WGeSi [I4mm] / DFT-PBEsol / density of states within about 0.2 eV of the Fermi energy: 0.156 states/eV per atom / mean Fermi speed: 5.031 10⁵ m/s / shear modulus (VRH average): 167.4 GPa / Young's modulus (Voigt–Reuss–Hill average): 397.1 GPa / elastic constant C11: 385.1 GPa / elastic constant C12: 134.4 GPa
MoB2 [P6/mmm], on the lattice of VB2 / DFT-PBEsol / density of states within about 0.2 eV of the Fermi energy: 0.394 states/eV per atom / mean Fermi speed: 7.582 10⁵ m/s / elastic constant C11: 830.3 GPa / elastic constant C12: 301.8 GPa / elastic constant C13: 390.3 GPa / elastic constant C33: 743.3 GPa